Simulation summary

| crystal | symmetry | system | functional | interatomic distance between B and the closest of the oxygen atoms neighboring it or its unrelaxed position [Å] | boron–oxygen separation (2nd closest O atom neighbouring B or its initial position) [Å] | d(B–O) for the 3rd closest O neighboring B or its starting site [Å] | d(B–O) for the 4th closest O atom among the neighbours of B and of its initial site [Å] | d(B–O) for the 5th closest O atom among the neighbours of B and of its initial site [Å] | interatomic distance between B and the closest of the gallium atoms neighboring it or its unrelaxed position [Å] |
|---|---|---|---|---|---|---|---|---|---|
| alpha-Ga2O3 | R-3c | B on Ga's site, charge +4, B relaxed off the site | PBEsol | 1.41 | 1.46 | 1.47 | 1.64 | 2.44 | 2.44 |